AlN (aluminum nitride), boron–oxygen defect pair (BAl–ON), charge +1, atom: N with 1 B at 1.53 Å and 3 Al at 1.96 to 1.98 Å, 1.5 Å from the defect by r²SCAN -> ground-state Bader charge of N -2.34 e, Bader charge difference Δq of N (defective minus pristine crystal) 0.06 e
non-crystalline SiO₂ carrying 4.1 OH per nm² of surface, N atom (in C4H12NSi; bonded to 2 C and Si; accepting an H bond from O) of the adsorbed product of the step O-H* + SiH2(NEt2)2 → O-SiH2(NEt2)* + HNEt2, θ = 0.69 nm⁻² by r2SCAN on r2SCAN+rVV10 geometries (remark: one small patch, and a learned potential made the glass; the surface is metastable, as it has a lower form; the product may have lower forms) -> ground-state Bader charge of N -1.52 e, Bader charge on N in the core-hole state, including the charge of the hole -1.32 e, ΔN_Bader of the adsorbate (core-hole state minus ground state, overestimates charge transfer) 0.14